MgTi<sub>2</sub>CN<sub>2</sub> (P-3m1, no. 164) | r2SCAN meta-GGA | modulus of rigidity (G) 177.4 GPa | modulus of elasticity in tension 423 GPa
BeAl<sub>3</sub>ThO<sub>3</sub>(BO<sub>3</sub>)<sub>3</sub> (R32, no. 155) | r2SCAN meta-GGA | modulus of rigidity (G) 57 GPa | modulus of elasticity in tension 156 GPa
magnesium metavanadate (C2, no. 5) | r²SCAN+rVV10 | modulus of rigidity (G) 6.2 GPa | modulus of elasticity in tension 15.9 GPa
LiAuTe (F-43m, no. 216) | r²SCAN+rVV10 | modulus of rigidity (G) 20.6 GPa | modulus of elasticity in tension 55.7 GPa
Li2MoO4 (Pmn21) | r²SCAN+rVV10 | modulus of rigidity (G) 15.8 GPa | modulus of elasticity in tension 40.8 GPa
Ti<sub>2</sub>Tc (I4/mmm, no. 139) | r2SCAN meta-GGA | modulus of rigidity (G) 67.6 GPa | modulus of elasticity in tension 177 GPa
NaGaSe<sub>2</sub> (Fdd2, no. 43) | r²SCAN+rVV10 | modulus of rigidity (G) 15 GPa | modulus of elasticity in tension 38.3 GPa
strontium zinc oxide (P3<sub>1</sub>21, no. 152) | r2SCAN meta-GGA | modulus of rigidity (G) 33 GPa | modulus of elasticity in tension 89 GPa